Computed values

bulk diffusion of Sb in Ru / RPBE (remark: the same calculation in r2SCAN missed its lab check) / migration barrier of the pair of substitutional Sb and a vacancy on Ru sites: 2.37 eV